formula & space group & theory & heat of formation [eV per atom] \\
\hline
tetragonal CuLa$_{2}$Si & P4/mmm, No. 123 & MACE-MPA-0 (machine-learned potential) & -0.34 \\
Ge4TeSe3 & R3m & DFT (PBEsol) & -0.20 \\